According to PBEsol0, As1 Ga1 Se1 Si1 (space group P3m1, #156) has a calculated band gap of 2.02 eV.